DFT results

a free-standing (101) film of 6 cation layers cut from tetragonal (P42/nmc) HfO2, indexed on a 3.6 × 3.6 × 5.2 Å cell, bare, doped with 2 La for Hf and 1 O vacancy per 45 Å² cell, dopants in the outermost cation layer; r²SCAN on r²SCAN+rVV10 geometries (remark: not checked against measurements; the doped film is only metastable); solution energy (taking up hexagonal La2O3 and giving off monoclinic HfO2): -1.124 eV per La; change on doping in the vacuum-level step (face near the dopants minus far face): -0.52 eV
a free-standing (-111) film of 6 cation layers cut from monoclinic (P21/c) Hf0.5Zr0.5O2, Hf and Zr in alternate planes, bare, doped with 1 La for Hf and 1 interstitial H per 44 Å² cell, dopants in the second cation layer; LDA on r²SCAN+rVV10 geometries (remark: not checked against measurements); solution energy (taking up hexagonal La2O3 and H2O and giving off monoclinic HfO2): 0.471 eV per La; change on doping in the vacuum-level step (face near the dopants minus far face): 0.54 eV